We ran r²SCAN + spin-orbit coupling on triclinic C$_{28}$H$_{36}$S$_{2}$ (#2) and found that its SOC-induced valence-band spin splitting is 0.00 meV, its linear-in-k valence-band spin-splitting parameter is 0.00 eV Å, its CB spin splitting is 0.00 meV and its spin-splitting coefficient α$_{CB}$ is 0.00 eV Å. When rhombohedral Ba$_{3}$Bi$_{2}$ (#167) is calculated with r²SCAN + spin-orbit coupling, the SOC-induced valence-band spin splitting is 0.00 meV, the linear-in-k valence-band spin-splitting parameter is 0.00 eV Å, the CB spin splitting is 0.00 meV and the spin-splitting coefficient α$_{CB}$ is 0.00 eV Å. When monoclinic NaPtF$_{5}$ (#15) is calculated with r²SCAN + spin-orbit coupling, the SOC-induced valence-band spin splitting is 0.00 meV, the linear-in-k valence-band spin-splitting parameter is 0.00 eV Å, the CB spin splitting is 0.00 meV and the spin-splitting coefficient α$_{CB}$ is 0.00 eV Å. We ran r²SCAN + spin-orbit coupling on Cs2Ag2ZrTe4 (C222) and found that its SOC-induced valence-band spin splitting is 13 meV, its linear-in-k valence-band spin-splitting parameter is 0.19 eV Å, its CB spin splitting is 0.00 meV and its spin-splitting coefficient α$_{CB}$ is 0.16 eV Å. We ran r²SCAN + spin-orbit coupling on rhombohedral HfHSBr (#160) and found that its SOC-induced valence-band spin splitting is 62 meV and its CB spin splitting is 130 meV. When Zn$_{3}$B$_{7}$O$_{13}$F boracite is calculated with r²SCAN + spin-orbit coupling, the SOC-induced valence-band spin splitting is 0.00 meV and the CB spin splitting is 0.00 meV. When trigonal BaAg$_{2}$(CO$_{3}$)$_{2}$ (#147) is calculated with r²SCAN + spin-orbit coupling, the SOC-induced valence-band spin splitting is 0.00 meV, the linear-in-k valence-band spin-splitting parameter is 0.00 eV Å, the CB spin splitting is 0.00 meV and the spin-splitting coefficient α$_{CB}$ is 0.00 eV Å. We ran r²SCAN + spin-orbit coupling on triclinic C$_{16}$H$_{12}$BrNO$_{3}$ (#2) and found that its SOC-induced valence-band spin splitting is 0.00 meV, its linear-in-k valence-band spin-splitting parameter is 0.00 eV Å, its CB spin splitting is 0.00 meV and its spin-splitting coefficient α$_{CB}$ is 0.00 eV Å. We ran r²SCAN + spin-orbit coupling on triclinic Cs$_{3}$SnPS$_{7}$ (#2) and found that its SOC-induced valence-band spin splitting is 0.00 meV, its linear-in-k valence-band spin-splitting parameter is 0.00 eV Å, its CB spin splitting is 0.00 meV and its spin-splitting coefficient α$_{CB}$ is 0.00 eV Å. When K2Ga2Se3 (C2/m) is calculated with r²SCAN + spin-orbit coupling, the SOC-induced valence-band spin splitting is 0.00 meV, the linear-in-k valence-band spin-splitting parameter is 0.00 eV Å, the CB spin splitting is 0.00 meV and the spin-splitting coefficient α$_{CB}$ is 0.00 eV Å. When tetragonal Rb$_{3}$PaS$_{8}$ (#121) is calculated with r²SCAN + spin-orbit coupling, the SOC-induced valence-band spin splitting is 0.00 meV, the CB spin splitting is 12 meV and the spin-splitting coefficient α$_{CB}$ is 0.06 eV Å. We ran r²SCAN + spin-orbit coupling on trigonal KHgScF$_{6}$ (#163) and found that its SOC-induced valence-band spin splitting is 0.00 meV, its linear-in-k valence-band spin-splitting parameter is 0.00 eV Å, its CB spin splitting is 0.00 meV and its spin-splitting coefficient α$_{CB}$ is 0.00 eV Å. When orthorhombic Cs$_{2}$BrClF$_{8}$ (#71) is calculated with r²SCAN + spin-orbit coupling, the SOC-induced valence-band spin splitting is 0.00 meV, the linear-in-k valence-band spin-splitting parameter is 0.00 eV Å, the CB spin splitting is 0.00 meV and the spin-splitting coefficient α$_{CB}$ is 0.00 eV Å. When monoclinic C$_{13}$H$_{14}$BrNO$_{3}$ (#5) is calculated with r²SCAN + spin-orbit coupling, the SOC-induced valence-band spin splitting is 4 meV and the CB spin splitting is 0.00 meV. When monoclinic SnBS$_{3}$ (#14) is calculated with r²SCAN + spin-orbit coupling, the SOC-induced valence-band spin splitting is 0.00 meV, the linear-in-k valence-band spin-splitting parameter is 0.00 eV Å, the CB spin splitting is 0.00 meV and the spin-splitting coefficient α$_{CB}$ is 0.00 eV Å. When rhombohedral Ba$_{3}$MoO$_{6}$ (#148) is calculated with r²SCAN + spin-orbit coupling, the SOC-induced valence-band spin splitting is 0.00 meV, the linear-in-k valence-band spin-splitting parameter is 0.00 eV Å, the CB spin splitting is 0.00 meV and the spin-splitting coefficient α$_{CB}$ is 0.00 eV Å. We ran r²SCAN + spin-orbit coupling on Mg3CdO4 (Cmmm) and found that its SOC-induced valence-band spin splitting is 0.00 meV, its linear-in-k valence-band spin-splitting parameter is 0.00 eV Å, its CB spin splitting is 0.00 meV and its spin-splitting coefficient α$_{CB}$ is 0.00 eV Å. When RaTa6O16 (Amm2) is calculated with r²SCAN + spin-orbit coupling, the SOC-induced valence-band spin splitting is 2 meV, the CB spin splitting is 1 meV and the spin-splitting coefficient α$_{CB}$ is 0.12 eV Å. When monoclinic CaAsO$_{2}$Br (#11) is calculated with r²SCAN + spin-orbit coupling, the SOC-induced valence-band spin splitting is 0.00 meV, the linear-in-k valence-band spin-splitting parameter is 0.00 eV Å, the CB spin splitting is 0.00 meV and the spin-splitting coefficient α$_{CB}$ is 0.00 eV Å. We ran r²SCAN + spin-orbit coupling on monoclinic Sn$_{2}$GeS$_{4}$ (#11) and found that its SOC-induced valence-band spin splitting is 0.00 meV, its linear-in-k valence-band spin-splitting parameter is 0.00 eV Å, its CB spin splitting is 0.00 meV and its spin-splitting coefficient α$_{CB}$ is 0.00 eV Å. We ran r²SCAN + spin-orbit coupling on hexagonal barium aluminate (#173) and found that its SOC-induced valence-band spin splitting is 0.00 meV and its CB spin splitting is 0.00 meV. We ran r²SCAN + spin-orbit coupling on monoclinic Zn$_{2}$(PO$_{4}$)F (#15) and found that its SOC-induced valence-band spin splitting is 0.00 meV, its linear-in-k valence-band spin-splitting parameter is 0.00 eV Å, its CB spin splitting is 0.00 meV and its spin-splitting coefficient α$_{CB}$ is 0.00 eV Å. When Cs2SnOS2 (C2/m) is calculated with r²SCAN + spin-orbit coupling, the SOC-induced valence-band spin splitting is 0.00 meV, the linear-in-k valence-band spin-splitting parameter is 0.00 eV Å, the CB spin splitting is 0.00 meV and the spin-splitting coefficient α$_{CB}$ is 0.00 eV Å. We ran r²SCAN + spin-orbit coupling on monoclinic K$_{2}$BeSi$_{4}$O$_{10}$ (#14) and found that its SOC-induced valence-band spin splitting is 0.00 meV, its linear-in-k valence-band spin-splitting parameter is 0.00 eV Å, its CB spin splitting is 0.00 meV and its spin-splitting coefficient α$_{CB}$ is 0.00 eV Å. We ran r²SCAN + spin-orbit coupling on C3H8N2O (P21/c) and found that its SOC-induced valence-band spin splitting is 0.00 meV, its linear-in-k valence-band spin-splitting parameter is 0.00 eV Å, its CB spin splitting is 0.00 meV and its spin-splitting coefficient α$_{CB}$ is 0.00 eV Å. When triclinic C$_{14}$H$_{12}$ClN$_{3}$OS (#2) is calculated with r²SCAN + spin-orbit coupling, the SOC-induced valence-band spin splitting is 0.00 meV, the linear-in-k valence-band spin-splitting parameter is 0.00 eV Å, the CB spin splitting is 0.00 meV and the spin-splitting coefficient α$_{CB}$ is 0.00 eV Å. We ran r²SCAN + spin-orbit coupling on C3H14AgClN6OS3 (P-1) and found that its SOC-induced valence-band spin splitting is 0.00 meV, its linear-in-k valence-band spin-splitting parameter is 0.00 eV Å, its CB spin splitting is 0.00 meV and its spin-splitting coefficient α$_{CB}$ is 0.00 eV Å. When tetragonal HgBeS$_{2}$ (#115) is calculated with r²SCAN + spin-orbit coupling, the SOC-induced valence-band spin splitting is 0.00 meV, the linear-in-k valence-band spin-splitting parameter is 0.12 eV Å, the CB spin splitting is 0.00 meV and the spin-splitting coefficient α$_{CB}$ is 0.08 eV Å. We ran r²SCAN + spin-orbit coupling on tetragonal K$_{7}$O$_{2}$I$_{2}$Cl (#139) and found that its SOC-induced valence-band spin splitting is 0.00 meV, its linear-in-k valence-band spin-splitting parameter is 0.00 eV Å, its CB spin splitting is 0.00 meV and its spin-splitting coefficient α$_{CB}$ is 0.00 eV Å. We ran r²SCAN + spin-orbit coupling on Ag₃CeBr₇ (Cm, no. 8) and found that its SOC-induced valence-band spin splitting is 5 meV and its CB spin splitting is 8 meV. We ran r²SCAN + spin-orbit coupling on hexagonal NH$_{4}$MgBr$_{3}$ (#173) and found that its SOC-induced valence-band spin splitting is 3 meV and its CB spin splitting is 0.00 meV. When hexagonal lead sulfide (PbS) (#176) is calculated with r²SCAN + spin-orbit coupling, the SOC-induced valence-band spin splitting is 0.00 meV, the linear-in-k valence-band spin-splitting parameter is 0.00 eV Å, the CB spin splitting is 0.00 meV and the spin-splitting coefficient α$_{CB}$ is 0.00 eV Å.